Simulation summary

crystal, space group, system, method, remark, result
TiSi by thermal ALD from Ti(N(CH3)2)4 (first pulse) and Si3H8 (second pulse) on the Si-terminated TiSi(210) surface (axes b < c < a), -, "doses: 10 Pa for 2 s then 100 Pa for 10 s, with 5 s purges", a mean-field microkinetic model on rev-vdW-DF2 (worse than guessing on published processes), "this model missed its lab check; growth from the precursor alone may be false; the model has no sink for the precursor's carbon, so any that stays limits growth; saturation is unsure, as dense layers rebuild the surface; no growth of TiSi, with solid C favoured; that may be false, as this functional puts deposition too far uphill; the precursor alone deposits more if its residues can form a compound", net growth per cycle (GPC) of Si at 300 °C 0.00 atoms/nm²; net growth per cycle (GPC) of Ti at 300 °C 0.00 atoms/nm²
Al, Fm-3m, "Be migration by the vacancy mechanism, on Al's site, paired with a vacancy of Al", optB86b-vdW on r²SCAN geometries, not checked against measurements, "barrier to long-range 3D migration 0.43 eV; E_saddle,max (solute hops) − E_min (solute–vacancy pair) 0.43 eV; binding energy of the solute–vacancy pair (positive values mean binding) -0.03 eV"
CuAu-type InGaAs2, -, "Pd(Ga), total magnetization (μB): 1 for q = 0, 0 for q = -1", HISS, "such barriers missed their lab check, and real ones can be far lower", classical electron capture barrier at charge 0 from the configuration coordinate diagram 0.76 eV; Marcus barrier for conduction-band electron capture by the 0 charge state 0.19 eV; Marcus activation energy for hole capture by the defect in charge state -1 0.12 eV
GaSb, No. 216, "knocked-on antimony atom, E_PKA = 13.1 eV, one run, T = 0 K, 144 atoms, CN = 4 (Ga), initial velocity along [1 0.08 0.09], 55° off the PKA→bonded neighbor vector, impact parameter b = 1.6 Å to Ga 4.8 Å ahead", HSE06 on r²SCAN geometries, not checked against measurements; the atoms were still rearranging at a trajectory's end, stored energy of the relaxed damage 1.55 eV
amorphous indium-gallium oxide (2:1 In:Ga), -, "13 O atoms (those within 4 Å of the defect) at an O vacancy (charge 0; the missing O was bonded to 2 In and 2 Ga; nearest metals In at 1.8 Å, Ga at 1.8 Å, In at 2.1 Å, Ga at 2.3 Å and Ga at 3.7 Å)", r2SCAN, not checked against measurements; a learned potential made the glass, "mean O 1s ΔBE (initial state, same atoms, defective minus defect-free) 0.04 eV"
reaction 3 HfBr4(g) + 9/2 N2H4(g) → Hf3N4(s) + 3/2 N2(g) + 12 HBr(g) + 2 NH3(g), -, -, r²SCAN+rVV10//rev-vdW-DF2, "this method missed its lab check, putting depositions too far uphill", "electronic energy change of the reaction, ΔE 2.16 eV; ΔG at 200 °C with each gas at 1 bar -4.09 eV; ΔG at 300 °C with each gas at 1 bar -5.05 eV; ΔG at 400 °C with each gas at 1 bar -6.01 eV"
initially clean Au(111) after adsorption of 27.5 F atoms per nm², -, "reaction 1/2 F2(g) → F(surface), 0.87 nm² slab cell", RPBE//r²SCAN+rVV10, "r2SCAN+rVV10 missed its lab check; a rebuilt layer, which a real surface needn't reach", "coverage-averaged reaction energy, 0 → this coverage -1.29 eV; mean energy of reaction for raising the coverage from 20.6 per nm² to this value -1.21 eV"
a shorted capacitor of polar (Pca21) Hf0.5Zr0.5O2 (001) between Ti-ended TiN(111) electrodes, -, "8 cation planes thick, ordered alloy, rock-salt TiN strained to fit the film, abrupt single-domain model, polarization counted from cubic fluorite, with 1/2 O removed for each outermost cation at its top interface, polarized away from the top interface", LDA on r²SCAN+rVV10 geometries, not checked against measurements; the film became distorted at an interface, "through-thickness electric field in the film (positive along P, negative against it) -3.3 MV/cm"
C_i defect near the interface of nitrided SiO2 on the (11-20) face of 4H-SiC, -, "0.1 Å from interface 2 inside amorphous SiO2, coordinated by 1 H + 1 N + 1 Si in the +2 charge state and by 1 O + 2 Si in the -2 state", TASK, one site in one model; a metastable level in HSE06; includes a wider rearrangement of the stack; its rebonding leaves an atom further out short of a bond; not converged with the cell's size; the same calculation in HSE06 missed its lab check, -1/-2 trap level above the valence band edge of 4H-SiC 2.89 eV
Mg at the coincidence interface of Mo(110) with TiN(001), -, "one solute atom per 0.84 nm², matched at 12:10 surface cells, rotated by 26.2°, TiN strained by -1.9% and -4.1%", RPBE, "the same calculation in r2SCAN missed its lab check; an idealized interface, with no sites tried inside the TiN; the fracture surfaces are metastable", "Rice-Wang ΔW_sep per solute, solute retained on the cleaved Mo surface (< 0 embrittling) -1.15 eV"
otherwise H-terminated Si(110), -, "band of the antisymmetric Si-H stretch of SiH3 bonded to Si (one mode per cell) at the reacting site after the step Si2H6(g) → SiH3* + SiH3* (at two bonded surface atoms (bare Si and bare Ge)), 1.3 nm² per periodic cell", rev-vdW-DF2, the product may have lower forms, mean internuclear distance r of the bonds taking part in the stretch 1.499 Å
sulfur on the oxygen site near the a-HfO2/1L-MoS2 interface, -, "0.9 Å from interface 2 in a-HfO2, coordinated by 3 Hf", r²SCAN+rVV10, one site in one model; a metastable level in HSE06; includes a wider rearrangement of the stack; not converged with the cell's size; an unsure charge correction; the same calculation in HSE06 missed its lab check, "trap energy above the valence band of 1L MoS2, +6/+4 transition 1.65 eV"